DFT results

Q: What does B2GP-PLYP-D3(BJ)//ωB97X-D3(BJ) give for the gas-phase ion-pair formation e⁻ + Al(O2CH) → Al⁺ + O2CH⁻ + e⁻ (remark: not checked against measurements)?
A: The 0 K thermochemical threshold energy is 7.76 eV.

Task: estimate the PBE0-D3(BJ)//ωB97X-D3(BJ) result for the gas-phase dissociative electron attachment e⁻ + WF6(NHMe2) → WF5(NHMe2) + F⁻ (remark: not checked against measurements).
Answer: 0 K thermochemical threshold energy 0.63 eV

Task: estimate the CCSD(T)//ωB97X-D3(BJ) result for dissociative attachment (e + Sb(NH<sub>2</sub>) → NH<sub>2</sub>⁻ + Sb, gas phase) (remark: not checked against measurements; a ground state's spin is unsure).
Answer: 0 K thermochemical threshold energy 1.53 eV

Task: estimate the CCSD(T)//ωB97X-D3(BJ) result for the gas-phase dissociative electron attachment e⁻ + SbH2(NEtMe) → SbH2⁻ + NEtMe (remark: not checked against measurements).
Answer: 0 K thermochemical threshold energy 0.72 eV

Task: estimate the r2SCAN-D4//ωB97X-D3(BJ) result for the electron-attachment-induced fragmentation of vapor-phase AsS<sub>2</sub> into AsS⁻ and neutral S (remark: not checked against measurements).
Answer: 0 K thermochemical threshold energy 1.17 eV

Q: What does r2SCAN-D4//ωB97X-D3(BJ) give for the gas-phase dissociative ionization e⁻ + Ru(EtCp)Et(CO) → Ru(EtCp)Et⁺ + CO + 2 e⁻ (remark: not checked against measurements)?
A: The 0 K thermochemical threshold energy is 8.82 eV.

Task: estimate the ωB97M-V//ωB97X-D3(BJ) result for the gas-phase ion-pair formation e⁻ + AlMe2(SiH3) → AlMe(SiH3)⁺ + CH3⁻ + e⁻ (remark: not checked against measurements).
Answer: 0 K thermochemical threshold energy 9.54 eV

Task: estimate the B2GP-PLYP-D3(BJ)//ωB97X-D3(BJ) result for ZrF<sub>4</sub>⁻ formation through loss of neutral C<sub>2</sub>H<sub>4</sub> in DEA to gaseous ZrF<sub>4</sub>(C<sub>2</sub>H<sub>4</sub>) (remark: not checked against measurements).
Answer: 0 K thermochemical threshold energy -0.20 eV

Task: estimate the B2GP-PLYP-D3(BJ)//ωB97X-D3(BJ) result for the gas-phase dissociative ionization e⁻ + SiCl2(NMe2) → SiCl(NMe2)⁺ + Cl + 2 e⁻ (remark: not checked against measurements).
Answer: 0 K thermochemical threshold energy 11.14 eV

Task: estimate the B2GP-PLYP-D3(BJ)//ωB97X-D3(BJ) result for the dipolar dissociation (DD) channel e⁻ + TaOCl<sub>3</sub> → Cl⁻ + [TaOCl<sub>2</sub>]⁺ + e⁻ (gas phase) (remark: not checked against measurements).
Answer: 0 K thermochemical threshold energy 10.01 eV

Q: What does PBE0-D3(BJ)//ωB97X-D3(BJ) give for the electron-attachment-induced fragmentation of vapor-phase SiHClI into SiClI⁻ and neutral H (remark: not checked against measurements)?
A: The 0 K thermochemical threshold energy is 0.50 eV.

Task: estimate the r2SCAN-D4//ωB97X-D3(BJ) result for the process SnOI(g) + e⁻ → SnO(g) + I⁺(g) + 2e⁻ (remark: not checked against measurements).
Answer: 0 K thermochemical threshold energy 11.36 eV